Computed values

formula	system	theory	remark	NQCC C_Q for ¹⁷O [MHz]
amorphous In-Ga-Zn oxide (In:Ga:Zn = 2:3:1)	O atom (bonded to 1 In, 2 Ga and 1 Zn; 3.93 Å from the defect) at interstitial H (charge -1; as a hydroxyl; nearest metals Ga at 2.3 Å, Ga at 2.4 Å, In at 2.7 Å, In at 2.8 Å and In at 3.0 Å)	HSE06 on r2SCAN geometries	such values missed their lab check; a learned potential made the glass; metals trap two of the electrons, and in HSE06 such forms are almost never as stable as charge +1; includes a lasting rearrangement of the glass	2.15